{"formula": "Al₃Ni₄Y₂", "sg": "#64", "xc": "r2SCAN, from the Fermi surface", "average plasma frequency ωp [eV]": 3.27}
{"formula": "TiNi12Si3", "sg": "Im-3m", "xc": "r2SCAN, from the Fermi surface", "average plasma frequency ωp [eV]": 2.41}
{"formula": "TmLu3Al8", "sg": "P3m1", "xc": "r2SCAN, from the Fermi surface", "average plasma frequency ωp [eV]": 4.20}
{"formula": "NiRu2Al3", "sg": "Pmma", "xc": "r2SCAN, from the Fermi surface", "average plasma frequency ωp [eV]": 4.46}
{"formula": "AlMoSi", "sg": "#43", "xc": "r2SCAN, from the Fermi surface", "average plasma frequency ωp [eV]": 2.17}
{"formula": "Ir2GaAl", "sg": "Fm-3m", "xc": "r2SCAN, from the Fermi surface", "average plasma frequency ωp [eV]": 4.59}
{"formula": "Ru2VSi", "sg": "Fm-3m", "xc": "r2SCAN, from the Fermi surface", "average plasma frequency ωp [eV]": 2.18}
{"formula": "B2 zirconium cobalt", "xc": "r2SCAN, from the Fermi surface", "average plasma frequency ωp [eV]": 5.11}
{"formula": "Ir₂W", "sg": "#63", "xc": "r2SCAN, from the Fermi surface", "average plasma frequency ωp [eV]": 5.58}
{"formula": "TaCo4Al3", "sg": "I4/mmm", "xc": "r2SCAN, from the Fermi surface", "average plasma frequency ωp [eV]": 3.36}
{"formula": "CaCu5-type Co₅Th", "xc": "r2SCAN, from the Fermi surface", "average plasma frequency ωp [eV]": 3.42}
{"formula": "Zr₉C₆As₄", "sg": "#164", "xc": "r2SCAN, from the Fermi surface", "average plasma frequency ωp [eV]": 3.35}